Calculations on cleavage on the (001) plane of Pt2Si in I4/mmm (with a stepped cut in a cell of 5.58 × 5.58 Å) with RPBE on rescaled r2SCAN geometries (remark: not checked against measurements) yield a relaxed W_sep (two-surface total, lowest-energy r2SCAN geometry found) of 2.37 J/m².

Calculations on cleavage fracture on a (111) plane decorated with Ti_Rh substitutional defects in Rh in Fm-3m, cubic (4.0 Ti atoms/nm² (1 per 4 primitive surface cells), charge-neutral supercell, cleaved between atomic layers 2.19 Å apart) with r²SCAN (remark: not checked against measurements; r2SCAN probably overstates the clean faces' magnetism) yield an energy per unit cross-sectional area to cleave into two relaxed surfaces of 4.77 J/m².